- reaction Al(iPr-amd)Cl* → AlCl* + iPr-amd* on Al/Ni-terminated NiAl(110), iPr-amd: N,N'-diisopropylacetamidinate: rev-vdW-DF2 (remark: this method missed its lab check; the saddle has no imaginary mode on a rigid slab; DFT didn't follow the whole path) activation energy from the adsorbed reactant 1.00 eV
- quartz (SiO₂) in P3₂21, no. 154, C-F pair (C_O–Fᵢ), charge -1, atom: Si with 3 O at 1.64 to 1.66 Å and 1 C at 1.74 Å, 1.7 Å from the defect: r2SCAN ΔSCF (remark: such values missed their lab check; the frozen core may make Si's shifts 10 to 20% too large) Si 2p binding energy shift with respect to the pristine bulk -2.49 eV, initial-state contribution to the Si 2p core-level shift relative to the perfect crystal -2.13 eV, final-state term of the Si 2p CLS (referenced to the defect-free bulk) -0.36 eV